According to r2SCAN with half a core hole, an O atom (neighbours Ga at 1.83 Å (which has 4 O), Zn at 1.92 Å (4 O), Zn at 1.93 Å (4 O)) in a-InGaZnO4 (cooling rate 3 K/ps) (non-defective cell, melt-quench realization 1, spectrum broadened by 1 eV, photon energies calibrated using the experimental ZnO peak) (remark: such values missed their lab check; a learned potential made the glass) has a rising-edge energy at 0.25 Mb in the O K-edge absorption spectrum of 532.69 eV, an intensity-weighted mean energy of the O K-edge absorption (528–548 eV) of 538.90 eV, an O K-edge NEXAFS peak position (1st of 2) of 536.7 eV and an O K-edge absorption peak energy (2nd of 2 peaks) of 546.4 eV.